DFT-r2SCAN gives tetragonal SrBaF4 (P4/mmm, #123) a shear modulus of 30 GPa and a Young's modulus of 78 GPa.
DFT-r2SCAN gives tetragonal Ni2LaB2C (I4/mmm, #139) a shear modulus of 70 GPa and a Young's modulus of 184 GPa.